Ti3TaIn2 (P4/mmm), at 7.5 GPa | DFT-PBEsol | DOS within ~0.2 eV of E_F: 0.668 states/eV per atom
WCu2In (P4/mmm), on the lattice of WIr2In | HSE12s+SOC | DOS within ~0.2 eV of E_F: 0.325 states/eV per atom | mean magnitude of the group velocity on the Fermi surface: 6.367 10⁵ m/s